Calculated properties

According to hybrid DFT (HSE06), TiCu₂ [#191] has a volume of 13.2 Å^3/atom.